First-principles data

- oxygen at an interstitial site near the junction of monoclinic-phase HfO2(001) and amorphous SiO2, 2.1 Å into the monoclinic HfO2 from interface 1, bonded to 1 O at charge +2, bonded to 1 Hf + 2 Si at charge -2: HSE06 (remark: one site in one model; a metastable level; includes a wider rearrangement of the stack; the defect moves or rebonds away from this site; not converged with the cell's size; its depth differs with its charge; this method missed its lab check; includes rebonding) vertical level above valence band of monoclinic HfO2 (charge +1 to 0) 4.23 eV, relaxation energy after the vertical transition (charge +1 to 0) 3.05 eV, mass-weighted displacement ΔQ between the charge states (+1/0) 25.6 amu^½ Å